PET-OMat-S (machine-learned potential) predicts that AgGaB4C4 [P2/m] has an average volume per atom of 10.6 Å^3/atom.